Calculated properties

formula & symmetry & system & theory & remark & result \\
\hline
cubic Cu & Fm$\bar{3}$m & palladium as a solute on the (111) face, unreconstructed, with the B step (close-packed, with a triangular microfacet), on the vicinal (332) surface with terraces 11.7 Å wide, one Pd per 7.6 Å of step, relative to Pd in place of a top-layer Cu atom in the terrace's middle & RPBE on rescaled PBEsol geometries & not checked against measurements & site energy (in place of a step-edge Cu atom) 0.04 eV; site energy (in place of a top-layer Cu atom at the step's foot) 0.02 eV; site energy (attached to the step as an adatom, with the extra Cu atom at the bulk's energy) 0.43 eV; site energy (as an adatom on the terrace, with the extra Cu atom at the bulk's energy) 1.08 eV \\
amorphous HfO2 & - & one triplet O2 molecule, at one cell's lowest site, centred 2.08 Å from the nearest atom of the undisturbed glass, closest contact O to O 2.29 Å & r2SCAN on r2SCAN+rVV10 geometries & not checked against measurements; a learned potential made the glass; bonds of the glass change; the search can miss sites where the gas takes an electron or reacts; the gas is partly an ion, which semilocal DFT favours & solution energy (from the free gas, negative if bound) 1.42 eV \\
polar orthorhombic (Pca21) Hf$_{0.5}$Zr$_{0.5}$O$_2$ with Mg on 6.25% of the cation sites and compensating vacancies on 3.12% of the O sites & - & (001) film at -2% biaxial strain, one quasi-random Hf15Zr15Mg2O62 cell, uniform polarization reversal with oxygen crossing the cation planes, through Pbcm & r2SCAN+rVV10 & - & volume per cation site (at the transition state) 32.37 Å³; computed band gap (at the transition state) 3.62 eV \\
amorphous SiO$_2$ carrying 2.1 O-bound trimethylsilyl groups and 2.1 OH on each square nanometer & - & etch step (*O)3Si(OH) + HF(g) + HF(g) → (*O)2SiF(OH) + *OH + HF(g) (HF breaking the Si-O back bond, with a second HF as the proton's relay), at the Si that starts bonded to O at 1.60, O at 1.61, O at 1.62 and O at 1.65 Å, whose 1.60 Å bond breaks, 1.45 nm² cell & r2SCAN+rVV10 & one patch of a glass that a learned potential made; one site of one small amorphous model & highest occupied level of the slab (before the step, relative to vacuum) -7.00 eV; lowest unoccupied level of the slab (before the step, relative to vacuum) -1.40 eV; highest occupied level of the slab (after the step, with any gaseous product gone, relative to vacuum) -6.91 eV; lowest unoccupied level of the slab (after the step, with any gaseous product gone, relative to vacuum) -1.35 eV \\
amorphous-phase Ga$_2$O$_3$ & - & Ga atom (bonded to 4 O; 3.53 Å from the defect) (the higher in shift of 2 such) at an O vacancy (charge +2; the missing O was bonded to 4 Ga; nearest metals Ga at 2.1 Å, Ga at 2.1 Å, Ga at 2.3 Å, Ga at 2.4 Å and Ga at 3.1 Å) & r2SCAN meta-GGA & not checked against measurements; a learned potential made the glass; without the cell's charged background, about 0.2 eV higher per unit of positive charge; with the core hole its sign may differ & initial-state Ga 1s binding-energy shift (relative to its element's mean in the defect-free film) 0.57 eV; initial-state Ga 1s binding-energy shift (relative to the same atom without the defect) 0.32 eV \\
heterostructure of monolayer ZrS$_2$ on polar monolayer CuBiP$_2$S$_6$ & - & √3×√3 on 1×1 cells, rotated by 30°, the polar layer strained to fit, the polar layer's dipole towards ZrS2, which lies on its side with the Cu & rev-vdW-DF2 & not checked against measurements & interlayer spacing between the facing atomic planes 2.990 Å; electrostatic potential step (vacuum above minus below) 0.250 V \\
AlH$_2$* → AlH* + H* step on Al-terminated D0₂₃-ZrAl$_3$(110) & - & - & rev-vdW-DF2 & - & Al-H distance in the transition state (breaking bond) 3.15 Å; magnitude of the transition state's imaginary frequency (rigid slab) 306 cm-1; net Bader charge on the adsorbate in the transition state -0.86 e; zero-point correction to the forward barrier -0.06 eV \\
lone Pt atom adsorbed on Ta(110) with both in-plane lattice constants expanded by 1.5% & - & - & transition-state theory on RPBE with r2SCAN+rVV10's prefactor & not checked against measurements & rate per path of hopping in the easiest direction (25 °C) 31 s⁻¹; rate per path of hopping in the easiest direction (100 °C) 4100 s⁻¹; rate per path of hopping in the easiest direction (250 °C) 1e+06 s⁻¹; rate per path of hopping in the easiest direction (400 °C) 2.3e+07 s⁻¹ \\
bare molybdenum (110) substrate & - & band of the C-H stretch of CH3 bonded to three Mo (the 2nd highest in wavenumber of 3 such; one mode per cell) at the reacting site after the step InMe3 → InMe2* + Me*, 1.1 nm² cell & rev-vdW-DF2 & the product may have lower forms & mean length of the stretching bonds 1.130 Å \\
Br-covered RuAl(110) (1.0 Br/nm² on the terrace) & - & etch step *RuBr + *Br → RuBr2(g) (the Ru is an adatom, and takes Br from the terrace), 1.00 nm² cell & rev-vdW-DF2//r2SCAN+rVV10 & not checked against measurements; a higher saddle may lie on the way; its electronic state is in doubt; r2SCAN+rVV10's magnetism here may be an artefact; the open-shell product is less sure & overall barrier (largest rise from any state to a later one, desorption included) 5.36 eV \\
decomposition of surface-bound Ir(CH$_3$C(O)CHC(CH$_2$)O) to adsorbed Ir and adsorbed CH$_3$C(O)CHC(CH$_2$)O on iridium (100) & - & - & r2SCAN+rVV10//rev-vdW-DF2 & the same calculation in rev-vdW-DF2 missed its lab check; the barrier may be too low, as DFT didn't follow the whole path & activation barrier from the adsorbed reactant 0.73 eV \\
amorphous oxide with a metal composition of In:Ga:Zn = 1:1:4 & - & O atom (bonded to 4 Zn; to 3 Zn without the defect; 3.91 Å from the defect) at an O vacancy with one H 2.9 Å away (charge -1; as H on metal; the missing O was bonded to 4 Zn; the metals nearest to the vacant site are Zn at 1.1 Å, Zn at 1.6 Å, Zn at 2.2 Å, Zn at 3.2 Å and Zn at 3.3 Å) & r2SCAN meta-GGA & not checked against measurements; a learned potential made the glass; metals trap two of the electrons, and in HSE06 such forms are almost never as stable as charge +1; includes a lasting rearrangement of the glass; without the cell's charged background, about 0.2 eV higher per unit of positive charge; with the core hole its sign may differ & initial-state O 1s binding-energy shift (relative to its element's mean in the defect-free film) -0.20 eV; initial-state O 1s binding-energy shift (relative to the same atom without the defect) 0.46 eV \\
4H-CSi & - & sulfur–boron defect pair (S$_\text{C}$–B$_\text{Si}$), 4H polytype, charge 0, spin 1/2, on the hexagonal site of C and the hexagonal site of Si, about Cs symmetry, nucleus: B with 3 C at 1.69 Å and 1 S at 2.09 Å, part of the defect, 3.61 Å from the atom with the most spin & PBEsol on HSE06 geometries & the cell is far too small for this state; sensitive to the k-mesh & isotropic ¹¹B hyperfine coupling a 0.37 MHz; axial ¹¹B hyperfine coupling b (A∥ = a + 2b) 0.16 MHz; quadrupole coupling eQVzz/h of ¹¹B 2.69 MHz; net spin on the atom (in its Voronoi cell) 0.001 electrons \\
zinc blende GaSb & - & bromine at the antimony position (Br$_\text{Sb}$) & r2SCAN+rVV10 & - & unpaired electrons (charge +2) 0.0; unpaired electrons (charge +1) 1; unpaired electrons (charge 0) 0.0; local moment on the Br atom (charge +1, in its PAW sphere) 0.06 μB \\
β-phase Si$_3$N$_4$(0001) with 6.0 Si-H and 6.0 NH per square nanometre & - & etch step (*N)2(*NH)SiH + HF(g) + H2O(g) → (*N)(*NH)SiHF + *NH + H2O(g) (HF breaking the Si-N back bond (to *N), with H2O as the proton's relay), 1.50 nm² cell & r2SCAN+rVV10 & - & change in the cell's outward dipole (after the step, with any gaseous product gone, from the surface before the step) -0.03 e Å \\
splitting of surface-bound SiCl$_2$ into surface-bound SiCl and Cl on the Co/Si-terminated (100) face of CoSi already carrying 10.2 adsorbed oxygen atoms per square nanometer & - & 1.17 nm² cell & rev-vdW-DF2 & this method missed its lab check on clean surfaces' barriers; the surface itself rearranges; the layer rearranges into a lower form than its reference; an adsorbed state may be short-lived; the saddle has no imaginary mode on a rigid slab; counts from the reactant's rearranged layer; may include a further rebuilding of the surface & reverse activation barrier from the separately adsorbed products 0.10 eV \\